We ran r2SCAN+rVV10 on an O atom (bonded to C, and to Hf of the surface; O-C 1.27 Å, O-surface Hf 2.26 Å) of intact adsorbed Co(CO)3(NO) on hydroxylated (-111) face of monoclinic-phase HfO2 bearing 2.3 terminal and 2.3 bridging OH groups per square nanometer (adsorbed at an areal density of 0.76/nm²) (remark: a bond of the surface opens) and found that its height relative to the topmost heavy atom of the surface before adsorption is 0.6 Å.